First-principles data

tetragonal intermetallic ZrIrIn5 (P4/mmm) by r2SCAN -> energy of formation -0.31 eV per atom
CuAu-type copper gallium sulfide by LDA -> lowest optical phonon at the zone centre (negative if imaginary) 84.10 cm⁻¹
LaHf2Cd3In6 (C2/m) by r2SCAN -> density 9.175 g/cm³, mean distance to the nearest neighbour 3.069 Å, lattice constant a 11.03 Å, lattice constant b 6.436 Å, lattice constant c 7.763 Å, β of the conventional cell 91.49 °
orthorhombic indium gallium telluride In3GaTe4 (Cmcm) by r2SCAN -> calculated band gap 0.28 eV
LiCo2GaSe4 (I-42m) by PBEsol -> net moment 0.00 μB per atom
trigonal silver bismuth gallium oxide Ag2BiGaO4 (P-3m1) by HSE06 -> bulk modulus 109 GPa
hexagonal zirconium titanium arsenide ZrTiAs2 (P6_3mc) by r2SCAN -> energy of formation -1.20 eV per atom
trigonal potassium lithium zinc telluride KLiZnTe2 (P3m1) by PBEsol -> volume 28.5 Å³ per atom